First-principles data

Task: estimate the PBE result for SiC in P3m1.
Answer: density of electronic states g(E) within roughly 0.2 eV on either side of the Fermi level 0.167 states/eV per atom

Task: estimate the WC result for monoclinic WMo2GeSi5 in Cm, No. 8 (-3.6% uniaxial strain parallel to [010]).
Answer: density of electronic states g(E) within roughly 0.2 eV on either side of the Fermi level 0.103 states/eV per atom

Task: estimate the PBEsol result for a two-dimensional (2D) nanosheet of Nb2GeO2.
Answer: density of electronic states g(E) within roughly 0.2 eV on either side of the Fermi level 0.730 states/eV per atom

Q: What does LAK give for TiP-type MoC (same cell size and shape as MoN)?
A: The density of electronic states g(E) within roughly 0.2 eV on either side of the Fermi level is 0.292 states/eV per atom.

Q: What does PBE give for trigonal CuGaSSe in P3m1, No. 156 ((11-20) biaxial strain, ε = -1%)?
A: The density of electronic states g(E) within roughly 0.2 eV on either side of the Fermi level is 0.259 states/eV per atom, the mean Fermi velocity ⟨v_F⟩ is 2.426 10⁵ m/s, the energy difference ΔE with respect to the unstrained lattice is 1.357 meV atom⁻¹ and the average in-plane normal stress (+ tensile, − compressive) is -0.951 GPa.

Q: What does PBE give for HfWTe8 in P422?
A: The density of electronic states g(E) within roughly 0.2 eV on either side of the Fermi level is 0.281 states/eV per atom.

Task: estimate the PBE result for NbAlN2 in P-3m1 (-1.2% biaxial strain in the (0001) plane).
Answer: density of electronic states g(E) within roughly 0.2 eV on either side of the Fermi level 0.246 states/eV per atom, energy difference ΔE with respect to the unstrained lattice 5.581 meV atom⁻¹ and average in-plane normal stress (+ tensile, − compressive) -7.849 GPa

Task: estimate the r2SCAN+rVV10 result for a sheet of ZrMo2S6 (on the lattice of ZrSn2S6).
Answer: density of electronic states g(E) within roughly 0.2 eV on either side of the Fermi level 0.383 states/eV per atom

Q: What does r²SCAN give for tetragonal lanthanum palladium arsenide (LaPd2As2) in I4/mmm, No. 139?
A: The density of electronic states g(E) within roughly 0.2 eV on either side of the Fermi level is 0.311 states/eV per atom.

Task: estimate the PBEsol result for tetragonal ordered CoGa0.5Al0.5 in P4/mmm, No. 123 (+2% uniaxial strain parallel to [110]).
Answer: density of electronic states g(E) within roughly 0.2 eV on either side of the Fermi level 0.531 states/eV per atom, mean Fermi velocity ⟨v_F⟩ 2.543 10⁵ m/s, energy difference ΔE with respect to the unstrained lattice 3.818 meV atom⁻¹ and axial stress under uniaxial loading (tensile positive) 5.472 GPa

Task: estimate the r²SCAN result for rhombohedral chromium manganese germanide (CrMn3Ge4) in R3, No. 146 (-3.6% uniaxial strain parallel to [0001]).
Answer: density of electronic states g(E) within roughly 0.2 eV on either side of the Fermi level 0.453 states/eV per atom, near-E_F spin polarization -23.15 % and largest local magnetic moment (spin contribution) 2.790 Bohr magnetons

Q: What does LDA give for tetragonal cobalt hafnium zirconium silicide (Co4HfZrSi4) in P4/mmm, No. 123 (+3.6% uniaxial strain parallel to [110])?
A: The density of electronic states g(E) within roughly 0.2 eV on either side of the Fermi level is 0.651 states/eV per atom.

Task: estimate the r²SCAN result for trigonal niobium nitride (Nb2N) in P-3m1, No. 164.
Answer: density of electronic states g(E) within roughly 0.2 eV on either side of the Fermi level 0.401 states/eV per atom and mean Fermi velocity ⟨v_F⟩ 6.253 10⁵ m/s

Task: estimate the PBE result for tetragonal Y2Sc2BN5 in I4/mmm, No. 139.
Answer: density of electronic states g(E) within roughly 0.2 eV on either side of the Fermi level 0.049 states/eV per atom

Task: estimate the r²SCAN result for tetragonal lead bismuth tantalum oxide (Pb2BiTaO6) in P4/mmm, No. 123.
Answer: density of electronic states g(E) within roughly 0.2 eV on either side of the Fermi level 0.160 states/eV per atom

Q: What does r2SCAN+D3(BJ) give for monoclinic SbGaSe2Te in C2/m, No. 12 ((100) biaxial strain, ε = +3%) (remark: doubtful)?
A: The density of electronic states g(E) within roughly 0.2 eV on either side of the Fermi level is 0.242 states/eV per atom and the energy difference ΔE with respect to the unstrained lattice is 12.21 meV atom⁻¹.

Task: estimate the r²SCAN result for rhombohedral YLuSbBi in R3m, No. 160 (same cell size and shape as YLuAsBi).
Answer: density of electronic states g(E) within roughly 0.2 eV on either side of the Fermi level 0.127 states/eV per atom

When unstrained FeCO3 (calcite type, R-3c) is measured, the ordered moment is 5 μB (for Fe, neutron diffraction).
Q: What does PBEsol give for siderite (FeCO3) (-3% uniaxial strain parallel to [1-100])?
A: The density of electronic states g(E) within roughly 0.2 eV on either side of the Fermi level is 0.884 states/eV per atom, the near-E_F spin polarization is -100 %, the largest local magnetic moment (spin contribution) is 3.374 Bohr magnetons, the energy difference ΔE with respect to the unstrained lattice is 3.368 meV atom⁻¹ and the axial stress under uniaxial loading (tensile positive) is -3.928 GPa.

Q: What does revPBE+SOC give for orthorhombic Zr-Al-Sn compound ZrAl2Sn in Pmm2, No. 25 (+2% uniaxial strain parallel to [100])?
A: The density of electronic states g(E) within roughly 0.2 eV on either side of the Fermi level is 0.431 states/eV per atom.

Q: What does PBE+D3(BJ) give for CuSnO2 in P4mm (-3% uniaxial strain along [100])?
A: The density of electronic states g(E) within roughly 0.2 eV on either side of the Fermi level is 0.408 states/eV per atom, the mean Fermi velocity ⟨v_F⟩ is 3.513 10⁵ m/s and the axial stress under uniaxial loading (tensile positive) is -4.057 GPa.

Task: estimate the PBE+D4 result for orthorhombic copper calcium aluminum arsenide (CuCaAlAs2) in Pmmm, No. 47.
Answer: density of electronic states g(E) within roughly 0.2 eV on either side of the Fermi level 0.356 states/eV per atom

Task: estimate the PBEsol result for monoclinic CoNi3SiV3 in Pm, No. 6.
Answer: density of electronic states g(E) within roughly 0.2 eV on either side of the Fermi level 1.092 states/eV per atom, near-E_F spin polarization 14.99 % and largest local magnetic moment (spin contribution) 0.431 Bohr magnetons

Task: estimate the PBE result for fcc Ir.
Answer: density of electronic states g(E) within roughly 0.2 eV on either side of the Fermi level 0.895 states/eV per atom and mean Fermi velocity ⟨v_F⟩ 8.091 10⁵ m/s

Task: estimate the r2SCAN+D4 result for rhombohedral Al3B2P3Sb2 in R3m, No. 160 (external pressure of 4 GPa).
Answer: density of electronic states g(E) within roughly 0.2 eV on either side of the Fermi level 0.105 states/eV per atom

Task: estimate the MS2 result for Sn2GeC in Cm.
Answer: density of electronic states g(E) within roughly 0.2 eV on either side of the Fermi level 0.435 states/eV per atom and mean Fermi velocity ⟨v_F⟩ 6.302 10⁵ m/s

Task: estimate the PBEsol result for TiCo in Pm-3m (-4.5% biaxial strain in the (001) plane, other dimensions held) (remark: not the ground state).
Answer: density of electronic states g(E) within roughly 0.2 eV on either side of the Fermi level 1.174 states/eV per atom, mean Fermi velocity ⟨v_F⟩ 3.376 10⁵ m/s, energy difference ΔE with respect to the unstrained lattice 65.91 meV atom⁻¹ and average in-plane normal stress (+ tensile, − compressive) -20.41 GPa

Q: What does PBE give for ZrTaCN in P3m1 (-1% biaxial strain in the (0001) plane)?
A: The density of electronic states g(E) within roughly 0.2 eV on either side of the Fermi level is 0.229 states/eV per atom, the mean Fermi velocity ⟨v_F⟩ is 5.338 10⁵ m/s, the energy difference ΔE with respect to the unstrained lattice is 4.728 meV atom⁻¹ and the average in-plane normal stress (+ tensile, − compressive) is -6.245 GPa.

Q: What does PBEsol give for cubic Ag-Ni-Sn compound Ag2NiSn in Fm-3m, No. 225 (same cell size and shape as Cu2NiSn)?
A: The density of electronic states g(E) within roughly 0.2 eV on either side of the Fermi level is 0.390 states/eV per atom, the mean Fermi velocity ⟨v_F⟩ is 8.393 10⁵ m/s and the largest local magnetic moment (spin contribution) is 0.000 Bohr magnetons.

Task: estimate the AM05 result for rhombohedral HfZr3C3N in R3m, No. 160 (+2.4% biaxial strain in (0001), no Poisson relaxation).
Answer: density of electronic states g(E) within roughly 0.2 eV on either side of the Fermi level 0.159 states/eV per atom

Q: What does PBEsol give for monoclinic Co-Al compound CoAl in Cm, No. 8 ((010) biaxial strain, ε = +2%)?
A: The density of electronic states g(E) within roughly 0.2 eV on either side of the Fermi level is 0.864 states/eV per atom, the near-E_F spin polarization is -29.45 %, the largest local magnetic moment (spin contribution) is 0.702 Bohr magnetons and the average in-plane normal stress (+ tensile, − compressive) is 5.852 GPa.

Task: estimate the PBEsol result for orthorhombic Co-Ni-Cu compound CoNiCu2 in Pmm2, No. 25.
Answer: density of electronic states g(E) within roughly 0.2 eV on either side of the Fermi level 1.061 states/eV per atom, mean Fermi velocity ⟨v_F⟩ 2.461 10⁵ m/s, near-E_F spin polarization -62.85 % and largest local magnetic moment (spin contribution) 1.658 Bohr magnetons

Q: What does optB88-vdW give for rock-salt HfC in Fm-3m, No. 225 (+1% biaxial strain in (110), no Poisson relaxation)?
A: The density of electronic states g(E) within roughly 0.2 eV on either side of the Fermi level is 0.141 states/eV per atom, the energy difference ΔE with respect to the unstrained lattice is 4.516 meV atom⁻¹ and the average in-plane normal stress (+ tensile, − compressive) is 5.594 GPa.